GW (G0W0@PBE) run on HfSnO4 (Cmmm, #65) finished: theoretical electronic band gap = 3.95 eV